DFT results

crystal, symmetry, case, functional, remark, result
CsK, Pm-3m, -3% biaxial strain in the (001) plane, r2SCAN meta-GGA, -, density of states within about 0.2 eV of the Fermi energy 0.918 states/eV per atom; mean Fermi speed 4.857 10⁵ m/s; E(ε) − E(0) -0.067 meV/atom; average in-plane stress (tensile positive) -0.004 GPa
RuCo₄Ni₂ intermetallic, Cm, under biaxial strain of +1.6% in the (010) plane, r2SCAN meta-GGA, -, density of states within about 0.2 eV of the Fermi energy 0.965 states/eV per atom; near-E_F spin polarization -61.42 %; highest spin moment of any atom 1.955 μB
rocksalt TiN, -, under biaxial strain of +2% in the (001) plane, GGA-PBEsol, -, density of states within about 0.2 eV of the Fermi energy 0.422 states/eV per atom; mean Fermi speed 7.048 10⁵ m/s; E(ε) − E(0) 14.86 meV/atom; average in-plane stress (tensile positive) 12.29 GPa
tantalum molybdenum nitride (TaMoN₂), P6̄m2, pressurized to 2 GPa, BLYP, -, density of states within about 0.2 eV of the Fermi energy 0.449 states/eV per atom
Ga₄N₃Sb, Amm2, -, GGA-PBEsol, doubtful, density of states within about 0.2 eV of the Fermi energy 0.160 states/eV per atom
SnSiGe2, R3m, +3% biaxial strain in the (0001) plane, GGA-PBEsol, -, density of states within about 0.2 eV of the Fermi energy 0.067 states/eV per atom; E(ε) − E(0) 18.62 meV/atom; average in-plane stress (tensile positive) 3.778 GPa
tungsten rhenium selenide (WReSe₄), -, "freestanding sheet, under an in-plane biaxial strain of +1.2%", DFT-LDA, -, density of states within about 0.2 eV of the Fermi energy 0.373 states/eV per atom
HfNbC2, R-3m, -, GGA-PBE, -, density of states within about 0.2 eV of the Fermi energy 0.324 states/eV per atom; mean Fermi speed 6.286 10⁵ m/s